Ca$_2$VO$_3$ (Immm), +1.6% [010] uniaxial strain, lateral dimensions fixed by HISS → calculated E$_{gap}$ 4.63 eV
YScCu$_2$Ga$_2$ (P-3m1), pressure: 6 GPa by vdW-DF-cx → mean density of states in a window of roughly ±0.2 eV centred on E$_F$ 0.514 states/eV per atom
xenotime yttrium(III) phosphate by PBEsol → calculated E$_{gap}$ 5.96 eV [experimental value: band gap = 8.1 eV]
SrSiP$_2$ (I-42d) by r²SCAN → average ε$_∞$ 8.498, long-wavelength index of refraction (isotropic average) 2.915
W6Al2GaC3 (Cm) by SevenNet-0 (machine-learned potential) → transverse wave speed c$_T$ in a polycrystalline solid 1.954 km s⁻¹, θ$_D$ from elastic constants 277.0 K
Mg6TeS4Se (Cm) by GLLB-SC (remark: doubtful) → reciprocal of the direction-averaged inverse hole effective mass 1.023 m0
TiZrB4 (P6/mmm) by r²SCAN (remark: without LO-TO splitting) → highest-frequency Γ mode without LO–TO splitting 842 cm⁻¹
Ni$_3$Sn (P6$_3$/mmc), +2.4% [1-100] uniaxial strain, lateral dimensions fixed by MACE-MPA-0 (machine-learned potential) → minimum optical phonon frequency ω$_{min}$ at the Γ point (imaginary modes negative) 87.22 cm⁻¹
InMnVBr6 (P312) by r²SCAN → single-crystal elastic constant C13 11.81 GPa, single-crystal elastic constant C33 22.08 GPa, single-crystal elastic constant C44 11.07 GPa, largest atomic spin magnetic moment 4.540 μB, isotropic Poisson ratio (VRH) 0.269, v$_L$ (polycrystal) 2.849 km s⁻¹
ZnGeSe$_3$ (R-3) by MACE-MPA-0 (machine-learned potential) → mean atomic volume 25.1 Å3/atom
ZrSnSe$_4$ (P-1) by rVV10 → mean density of states in a window of roughly ±0.4 eV centred on E$_F$ 0.383 states/eV per atom
Li3PTe4 (P-43m) by HSE06 → minimum optical phonon frequency ω$_{min}$ at the Γ point (imaginary modes negative) 42.94 cm⁻¹
TeCl$_3$ (Cm), pressure: 6 GPa by HSE06+D3 → longest Cl bond length in the first coordination shell 2.638 Å, ΔV/V$_0$ -26.71 %
Nb$_3$CN$_2$ (Amm2) by r²SCAN → electron-phonon resistivity at 300 K 26.9 μΩ-cm
Hf$_3$Ti$_6$CN$_2$ (C2/m) by SCAN+rVV10 → mean density of states in a window of roughly ±0.4 eV centred on E$_F$ 0.608 states/eV per atom
In2Bi2S5 (P-3m1) by LDA → mean density of states in a window of roughly ±0.2 eV centred on E$_F$ 0.230 states/eV per atom
Ti$_3$Pt$_3$PbSi$_2$ (Imm2) by PET-OMat-S (machine-learned potential) → modulus of rigidity (Hill average) 63.11 GPa, VRH-averaged elastic modulus E 165.7 GPa, isotropic Poisson ratio (VRH) 0.313, v$_L$ (polycrystal) 4.824 km s⁻¹, transverse wave speed c$_T$ in a polycrystalline solid 2.517 km s⁻¹, θ$_D$ from elastic constants 317.7 K
HfSn$_2$GeO$_8$ (Cmm2) by r²SCAN → formation energy -2.28 eV per atom
AgZn3InS5 (P1), at 4 GPa by DSH → calculated E$_g$ (direct) 3.127 eV
L12 Ni$_3$Ge, +1.6% [111] uniaxial strain by r2SCAN+rVV10 → mean atomic volume 11.0 Å3/atom
Cu2CdSnTe4 (I-42m) by r²SCAN → length of lattice vector a 6.254 Å, c lattice constant 12.37 Å, mass density 5.961 g/cc, mean distance to the closest neighbouring atom 2.644 Å [experimental value: a = 6.198, c = 12.256 Å (stannite, 300 K), density = 6.1318 g/cm³ (tetragonal, calculated from lattice parameters, X-ray diffraction)]
ordered In$_{1.5}$Ga$_{0.5}$S$_{1.5}$Se$_{1.5}$ (R3) by r²SCAN → mean atomic volume 23.0 Å3/atom
CaCdPH (R-3m) by PBEsol → bulk modulus B$_0$ 56 GPa
ordered Cd$_{0.2}$Hg$_{0.8}$Se$_{0.2}$S$_{0.4}$Te$_{0.4}$ (Cm) by Stillinger-Weber (force field) → modulus of rigidity (Hill average) 18.79 GPa, VRH-averaged elastic modulus E 50.37 GPa, highest Γ-point phonon frequency of the simulation cell 335.5 cm⁻¹, formation energy referenced to the Cm phases of CdHg$_4$Se$_3$Te$_2$ and CdHg$_4$S$_3$Te$_2$ 0.651 meV atom⁻¹, isotropic Poisson ratio (VRH) 0.341, v$_L$ (polycrystal) 3.208 km s⁻¹